Crystal & Space group & Case & Functional & Remark & Result \\
\hline
InPd & Pm-3m & Sb$_{In}$, substituted fraction x = 1/16 & DFT (r2SCAN) & - & DOS within ~0.4 eV of E$_{F}$ 0.310 states/eV per atom \\
Mn$_{6}$B$_{2}$Si & Immm & neutral V$_{B}$ (10-fold site), 36 atoms per supercell & DFT-PBEsol & doubtful & DOS within ~0.4 eV of E$_{F}$ 1.021 states/eV per atom; spin polarization near E$_{F}$ 0.75 %; total spin magnetic moment of the cell 5.334 μB; largest local spin magnetic moment μ$_{spin}$ 1.624 μB \\
Heusler FeCo2Ge & Fm-3m & Rh substituting for Co, 1 in 16 & DFT-PBEsol & - & DOS within ~0.4 eV of E$_{F}$ 1.116 states/eV per atom; spin polarization near E$_{F}$ -66.15 %; total spin magnetic moment of the cell 42.97 μB; largest local spin magnetic moment μ$_{spin}$ 2.754 μB \\
Pd$_{2}$Ir$_{7}$La$_{3}$ & C2/m & Pt$_{Ir}$ (6-fold site), substituted fraction x = 1/21 & DFT-PBEsol & - & DOS within ~0.4 eV of E$_{F}$ 0.778 states/eV per atom \\
V$_{3}$HfN$_{4}$ & Pm-3m & - & DFT (r2SCAN) & - & DOS within ~0.4 eV of E$_{F}$ 0.845 states/eV per atom \\
Mn$_{3}$LiS$_{4}$F$_{2}$ & P-3m1 & Cl$_{S}$ (3-fold site), substituted fraction x = 1/12 & r²SCAN+rVV10 & - & DOS within ~0.4 eV of E$_{F}$ 0.324 states/eV per atom; spin polarization near E$_{F}$ 95.77 %; total spin magnetic moment of the cell 37 μB; largest local spin magnetic moment μ$_{spin}$ 4.316 μB \\
Nb3CN2 & Cmc21 & neutral Nb vacancy (next to 1 C and 5 N), 24-atom cell & optB88-vdW & - & DOS within ~0.4 eV of E$_{F}$ 0.352 states/eV per atom \\
RhIrSrO$_{6}$ & P312 & - & r²SCAN+rVV10 & - & DOS within ~0.4 eV of E$_{F}$ 0.507 states/eV per atom; spin polarization near E$_{F}$ 28.40 %; largest local spin magnetic moment μ$_{spin}$ 0.841 μB \\
Al$_{7}$AgCa$_{2}$ & P4mm & Li$_{Ag}$, substituted fraction x = 1/4 & DFT (LDA) & - & DOS within ~0.4 eV of E$_{F}$ 0.270 states/eV per atom \\
Rh3Co7 & P-6m2 & - & hybrid DFT (HSE06) & doubtful: the cell isn't fully relaxed & DOS within ~0.4 eV of E$_{F}$ 0.359 states/eV per atom; spin polarization near E$_{F}$ -17.27 %; largest local spin magnetic moment μ$_{spin}$ 2.315 μB \\
VTiSi$_{4}$ & C2/m & neutral Vac$_{Si}$ (next to 4 Si, 1 Ti and 3 V), 36 atoms per supercell & mBEEF & - & DOS within ~0.4 eV of E$_{F}$ 0.339 states/eV per atom \\
Al$_{2}$TiSr$_{3}$O$_{9}$ & P-3m1 & In$_{Al}$, substituted fraction x = 1/6 & DFT (r2SCAN) & - & DOS within ~0.4 eV of E$_{F}$ 0.592 states/eV per atom \\
NbTi5C6 & P2/m & neutral Nb-on-Ti antisite (site 2 of 3), 24-atom cell & DFT-PBEsol & - & DOS within ~0.4 eV of E$_{F}$ 0.250 states/eV per atom \\
TaFr$_{2}$Cl$_{6}$ & Fm-3m & Br$_{Cl}$, substituted fraction x = 1/24 & OFR2 & - & DOS within ~0.4 eV of E$_{F}$ 0.844 states/eV per atom \\
Mg6Pd5Sn & C2/m & - & DFT (r2SCAN) & - & DOS within ~0.4 eV of E$_{F}$ 0.335 states/eV per atom \\
GaCr$_{4}$Nb & F-43m & neutral Cr$_{Ga}$, 24 atoms per supercell & MN15-L & - & DOS within ~0.4 eV of E$_{F}$ 0.712 states/eV per atom; spin polarization near E$_{F}$ 13.81 %; total spin magnetic moment of the cell 1.696 μB; largest local spin magnetic moment μ$_{spin}$ 3.289 μB \\